Calculated properties

With PBEsol, we obtain for a (010)-oriented film of LaPt2GeSi (thickness ≈ 11 Å, indexed as {100} in the underlying tetragonal cell) a lattice constant a of 4.323 Å, a lattice constant b of 9.872 Å, a mean distance to the nearest neighbour of 2.572 Å and a height between the outermost atoms of 9.209 Å.
With PBE+D3(BJ), we obtain for Nb3MoS4Se4 (space group Pm) a lattice constant a of 5.775 Å, a lattice constant b of 3.329 Å and a lattice constant c of 12.25 Å.